* intermetallic Ca2Ni3CuGa4 in P-4m2, neutral Ni-site vacancy (5-fold site), 30-atom supercell: r²SCAN D(E) averaged from about 0.4 eV below to about 0.4 eV above EF 0.532 states/eV per atom
* intermetallic Ca4MgAg in P4/mmm, neutral interstitial Ca, 24-atom supercell: DFT-LDA D(E) averaged from about 0.4 eV below to about 0.4 eV above EF 0.886 states/eV per atom
* intermetallic Mg2FeGa3 in P63/mmc, neutral Mg-on-Fe antisite defect, 36-atom supercell: HISS D(E) averaged from about 0.4 eV below to about 0.4 eV above EF 0.219 states/eV per atom, spin polarization near the Fermi level -3.53 %, total spin magnetic moment of the cell 11.09 μ_B, highest spin moment of any atom 2.843 μ_B
* MgPd2As (magnesium palladium arsenide) in Pnma, neutral Mg-on-As antisite defect, 32-atom supercell: HSE D(E) averaged from about 0.4 eV below to about 0.4 eV above EF 0.262 states/eV per atom
* Hf3Zr5N8 in R-3m, Bi substituting for Zr (site 3 of 3), 1 in 10: HSEsol D(E) averaged from about 0.4 eV below to about 0.4 eV above EF 0.272 states/eV per atom
* Sr2Ru2As2N in C2/m, P atom occupying an As lattice site, 1-in-8 replacement: HSE D(E) averaged from about 0.4 eV below to about 0.4 eV above EF 0.382 states/eV per atom
* intermetallic Ag3Cu2InSn2 in Pm: r2SCAN+D3(BJ)-ATM+SOC D(E) averaged from about 0.4 eV below to about 0.4 eV above EF 0.306 states/eV per atom
* FeCo3Pt4 in I4/mmm, neutral Pt-on-Fe antisite, 32-atom cell: GGA-PBEsol D(E) averaged from about 0.4 eV below to about 0.4 eV above EF 1.090 states/eV per atom, spin polarization near the Fermi level -46.26 %, total spin magnetic moment of the cell 36.98 μ_B, highest spin moment of any atom 2.970 μ_B
* TaMo3S7Te in P3m1, neutral Mo vacancy (site 1 of 3), 36-atom cell: rVV10 D(E) averaged from about 0.4 eV below to about 0.4 eV above EF 0.366 states/eV per atom
* A15 Nb3Te, Se atom occupying a Te lattice site, 1-in-8 replacement: GGA-PBEsol D(E) averaged from about 0.4 eV below to about 0.4 eV above EF 0.520 states/eV per atom
* CuIn2S2Se2 in C2, neutral Se-on-Cu antisite, 35-atom cell: r²SCAN D(E) averaged from about 0.4 eV below to about 0.4 eV above EF 0.504 states/eV per atom
* intermetallic Y2AgCu4Ga3 in P-4m2: DFT-LDA D(E) averaged from about 0.4 eV below to about 0.4 eV above EF 0.540 states/eV per atom